crystal, case, theory, remark, result
β-Si3N4(0001) with 6.0 NH2 and 6.0 NH per nm², "reaction N-AlEt2* + N2H4 → N-AlEt(NHNH2)* + C2H6 (co-reactant's ligand exchange; following N-H* + AlEt3 → N-AlEt2* + C2H6; the grafted Al is bonded to one N and two NH2 of the surface), 1.50 nm² cell", r2SCAN+rVV10, -, E_HOMO − E_vac of the slab before the reaction step -4.68 eV; E_LUMO − E_vac of the slab before reaction -0.77 eV; change in outward electric dipole moment per cell on forming the activated complex from the unreacted surface 0.00 e Å
(101) face of α-cristobalite (SiO2) bearing 4.9 single silanols (≡Si–OH) per square nanometre, "reaction La-O-H* + InMe3 → La-O-InMe2* + CH4 (next cycle's ligand exchange; following O-H* + LaCp3 → O-La(C5H5)2* + CpH and then O-La(C5H5)2* + H2O → O-La(C5H5)(OH)* + CpH and then O-La(C5H5)(OH)* + H2O → O-La(OH)2* + CpH; the grafted La is bonded to two O and two OH of the surface), 1.63 nm² supercell", r2SCAN+rVV10, the reference surface relaxed to a lower form; the starting fragment isn't quite the equation's, "post-reaction HOMO level of the slab relative to E_vac (any gaseous by-product removed) -6.63 eV; E_LUMO − E_vac of the slab after reaction, with any gaseous byproduct removed -1.46 eV; reaction-induced change in the cell's outward surface dipole, with any gaseous byproduct removed, relative to the surface before the step -0.12 e Å"